Computed values

calcium copper oxide Ca3Cu2O5 [Immm, No. 71], F_O (site 3 of 3), doped with 10% fluorine by HSE06 (remark: doubtful: the average over energy may be far from the value at the Fermi level itself, and can even change the other way) => density of states within about 0.4 eV of the Fermi level 0.149 states/eV per atom
C15 NbCr2 [Fd-3m, No. 227] by LDA => density of states within about 0.4 eV of the Fermi level 1.166 states/eV per atom